PBEsol gives copper(II) hexafluorotitanate in Fm-3m an electronic density of states near the Fermi level (within about 0.2 eV) of 0.447 states/eV per atom, a spin polarization ratio near the Fermi energy of -100 %, an arithmetic mean of the Voigt and Reuss shear moduli of 20.65 GPa, a Hill Young's modulus EH of 57.75 GPa, an elastic constant C11 of 122.2 GPa and an elastic constant C12 of 80.35 GPa.
LAK predicts that LuPd4In in F-43m (on the lattice of LuCu4In) has an electronic density of states near the Fermi level (within about 0.2 eV) of 0.470 states/eV per atom.
PBEsol predicts that Nb3B4 in Immm (under biaxial strain of -2.4% in the (100) plane) has an electronic density of states near the Fermi level (within about 0.2 eV) of 0.273 states/eV per atom, a strain energy of 25.06 meV per atom and a ⟨σ∥⟩ (tension positive) of -16.96 GPa.
PBEsol+SOC gives InW3 in Pm-3n an electronic density of states near the Fermi level (within about 0.2 eV) of 0.464 states/eV per atom.
PBEsol gives hcp Fe in P63/mmc an electronic density of states near the Fermi level (within about 0.2 eV) of 1.163 states/eV per atom, an average Fermi velocity of 3.717 10⁵ m/s, an elastic constant C12 of 195.1 GPa, an elastic constant C13 of 164.0 GPa and an elastic constant C44 of 193.0 GPa.
r2SCAN+SOC predicts that HfZn3 in Pm-3m has an electronic density of states near the Fermi level (within about 0.2 eV) of 0.583 states/eV per atom.
HSE06 predicts that Mg2ZrIn in P4/mmm has an electronic density of states near the Fermi level (within about 0.2 eV) of 0.477 states/eV per atom.
WC gives FeTiO3 in R3c an electronic density of states near the Fermi level (within about 0.2 eV) of 0.684 states/eV per atom and a max. atomic spin moment ms of 3.420 μB. Experimentally, FeTiO3 (ilmenite, R-3) has an ordered moment of 4 μB (for Fe).
r²SCAN gives Ta4CN3 in Pmm2 an electronic density of states near the Fermi level (within about 0.2 eV) of 0.404 states/eV per atom.
r2SCAN+SOC gives VCo in Pm-3m an electronic density of states near the Fermi level (within about 0.2 eV) of 0.512 states/eV per atom, a max. atomic spin moment ms of 1.517 μB and a maximum on-site orbital magnetic moment (absolute value) of 0.042 μB.
LDA gives Ga2Co2Ge in P-3m1 an electronic density of states near the Fermi level (within about 0.2 eV) of 0.622 states/eV per atom.
r²SCAN gives TiGeSi in C2/c an electronic density of states near the Fermi level (within about 0.2 eV) of 0.347 states/eV per atom, an unscreened plasma energy averaged over polarisation directions of 5.199 eV and a direction-averaged resistivity scaling figure of merit (ρ0λ) of 12.78 10⁻¹⁶ Ω m².